With optB86b-vdW on r2SCAN geometries, we obtain for the point defect Ta_Ti in titanium monocarbide (space group Fm-3m, no. 225) (chemical potentials bounded by the elemental phases or spontaneous vacancy formation, competing compounds not considered) (remark: not checked against measurements) a dissolution energy of Ta from bulk Ta (Ti-rich) of -1.11 eV and a dissolution energy of Ta from bulk Ta (C-rich) of -1.98 eV.
With optB86b-vdW on r2SCAN geometries, we obtain for the point defect Mo_Si in ruthenium monosilicide (space group Pm-3m, no. 221) (chemical potentials bounded by the elemental phases or spontaneous vacancy formation, competing compounds not considered) (remark: not checked against measurements) a dissolution energy of Mo from bulk Mo (Ru-rich) of 1.95 eV and a dissolution energy of Mo from bulk Mo (Si-rich) of 2.56 eV.
With optB86b-vdW on r2SCAN geometries, we obtain for Pt on Ni's site in Ni3Si (space group Pm-3m) (remark: not checked against measurements) a defect formation energy of dissolved Pt, chemical potentials fixed by bulk Pt and bulk Ni of 0.20 eV.
Calculations on one N2 molecule in Sc2O3 (amorphous) (lowest-energy site in one cell, centered 0.87 Å from the nearest atom of the pristine glass, shortest contact N–Sc 2.30 Å) with r2SCAN+rVV10 (remark: not checked against measurements; a learned potential made the glass; bonds of the glass change; for the intact gas, which may also react with the glass) yield an E_sol (vs. free gas, < 0 if bound) of 1.85 eV and a vibrational zero-point contribution to the solution energy E_sol of 0.08 eV.
With r2SCAN+rVV10 on r2SCAN geometries, we obtain for an extra Ta atom in amorphous Al2O3 (charge +4, Fermi level at mid-gap, mean over cells' lowest sites) (remark: not checked against measurements; a learned potential made the glass) a solution energy with respect to elemental bulk Ta of 1.46 eV and an E_sol vs. isolated Ta atom of -6.84 eV.
Calculations on I trapped at a vacancy of Ir in iridium monosilicide (space group Pnma, no. 62) (I coordinated by 6 Si and 4 Ir, vacancy formation energy included, I referenced to I2 gas and removed Ir to elemental Ir) with RPBE on rescaled r2SCAN geometries (remark: not checked against measurements) yield a heat of solution without zero-point correction of 5.43 eV and an energy of solution corrected for zero-point vibrations using r2SCAN frequencies of 5.45 eV.
With RPBE on r2SCAN geometries, we obtain for the point defect Si_W in wolfram (space group Pm-3n, no. 223) (lowest-energy inequivalent site) (remark: not checked against measurements) a Si defect formation energy (reference: elemental bulk Si) of 0.21 eV.
Calculations on the point defect Pd_Mo in moly disilicide (space group I4/mmm, no. 139) with RPBE on r2SCAN geometries (remark: not checked against measurements; may not be converged with the cell's size) yield a defect formation energy of dissolved Pd, chemical potentials fixed by bulk Pd and bulk Mo of 2.05 eV.
Calculations on an Bi atom dissolved interstitially in amorphous Ti38B25N37 (inserted into the largest voids, then relaxed, average over sites) with PBEsol on r2SCAN geometries (remark: not checked against measurements; a learned potential made the glass) yield a solution energy with respect to elemental bulk Bi of 2.74 eV.
Calculations on an Ti atom dissolved interstitially in amorphous HfAl2O5 (charge q = +4, EF − E_VBM = Eg/2, mean of the per-cell minimum-energy sites) with PBEsol on r2SCAN geometries (remark: not checked against measurements; a learned potential made the glass; the glass settled further in some cells) yield a solution energy with respect to elemental bulk Ti of -2.82 eV and an E_sol vs. isolated Ti atom of -8.65 eV.
With RPBE on r2SCAN geometries, we obtain for Sc on Ta's site in TaN (space group P-6m2) (remark: not checked against measurements) a defect formation energy of dissolved Sc, chemical potentials fixed by bulk Sc and bulk Ta of -0.12 eV.
Calculations on He trapped at a vacancy in tantalum metal (space group P42/mnm, no. 136) (the lowest of the inequivalent Ta sites, He next to 2 Ta, including the vacancy's formation, He taken from He gas) with PBEsol on rescaled r2SCAN geometries (remark: not checked against measurements) yield a heat of solution without zero-point correction of 4.66 eV and an energy of solution corrected for zero-point vibrations using r2SCAN frequencies of 4.73 eV.
Calculations on the point defect Na_Ni in nickel disilicide (space group Fm-3m, no. 225) with PBEsol on r2SCAN geometries (remark: not checked against measurements) yield a defect formation energy of dissolved Na, chemical potentials fixed by bulk Na and bulk Ni of 6.15 eV.
With optB86b-vdW on r2SCAN geometries, we obtain for the point defect In_i in hafnium monocarbide (space group Fm-3m, no. 225) (remark: not checked against measurements; it pushes an atom of C off its site) an In defect formation energy (reference: elemental bulk In) of 9.72 eV.
With RPBE on r2SCAN geometries, we obtain for Zn on C's site in MoC (space group P-6m2) (remark: not checked against measurements) a solution energy of Zn relative to bulk Zn and diamond of 5.67 eV.
With RPBE on r2SCAN geometries, we obtain for interstitial Be in Mo2C (space group Pbcn) (remark: not checked against measurements) a Be defect formation energy (reference: elemental bulk Be) of 1.69 eV.
Calculations on the point defect La_Al in Ti2AlC (space group P63/mmc, no. 194) with RPBE on r2SCAN geometries (remark: not checked against measurements) yield a defect formation energy of dissolved La, chemical potentials fixed by bulk La and bulk Al of 1.99 eV.
With PBEsol on r2SCAN geometries, we obtain for the point defect Ag_V in divanadium nitride (space group P-31m, no. 162) (chemical potentials bounded by the elemental phases or spontaneous vacancy formation, competing compounds not considered) (remark: not checked against measurements) a dissolution energy of Ag from bulk Ag (V-rich) of 4.31 eV and a dissolution energy of Ag from bulk Ag (N-rich) of 2.62 eV.
With RPBE on r2SCAN geometries, we obtain for the point defect Mn_Rh in rhodium aluminide (space group Pm-3m, no. 221) (chemical potentials bounded by the elemental phases or spontaneous vacancy formation, competing compounds not considered) (remark: not checked against measurements) a dissolution energy of Mn from bulk Mn (Rh-rich) of 1.32 eV and a dissolution energy of Mn from bulk Mn (Al-rich) of -0.26 eV.
Calculations on an extra Ti atom in amorphous ZrB2 (relaxed from the largest voids, mean over sites) with PBEsol on r2SCAN geometries (remark: not checked against measurements; a learned potential made the glass) yield a solution energy with respect to elemental bulk Ti of -0.17 eV.
Calculations on In on Mo's site in Mo3Si (space group Pm-3n) (rich limits set by the pure elements or spontaneous vacancies, ignoring other compounds) with PBEsol on r2SCAN geometries (remark: not checked against measurements) yield a dissolution energy of In from bulk In (Mo-rich) of 3.27 eV and a dissolution energy of In from bulk In (Si-rich) of 2.78 eV.
With PBEsol on rescaled r2SCAN geometries, we obtain for F trapped at a vacancy in vanadium metal (space group Im-3m, no. 229) (F coordinated by 5 V, vacancy formation energy included, F referenced to gas-phase F2) (remark: not checked against measurements; run without spin, though r2SCAN would give the crystal moments) a heat of solution without zero-point correction of -0.92 eV and an energy of solution corrected for zero-point vibrations using r2SCAN frequencies of -0.89 eV.
With r2SCAN+rVV10 on rescaled r2SCAN geometries, we obtain for C trapped at a vacancy of Ti in TiAlN2 (space group I41/amd, no. 141) (C next to 1 N, one Al atom moved from its own site to a site of Ti, host N displaced off the lattice sites, including the vacancy's formation, C taken from diamond, removed Ti referred to the pure element) (remark: not checked against measurements; a site further from the vacancy may bind it more) a heat of solution without zero-point correction of 7.10 eV.
Calculations on one triplet O2 molecule in La2Si2O7 (amorphous) (most stable site in a single supercell, center 1.63 Å from the nearest unperturbed host atom, shortest guest–host distance d(O–O) = 2.64 Å) with r2SCAN on r2SCAN+rVV10 geometries (remark: not checked against measurements; a learned potential made the glass; bonds of the glass change; the search can miss sites where the gas takes an electron or reacts) yield an E_sol (vs. free gas, < 0 if bound) of 0.76 eV.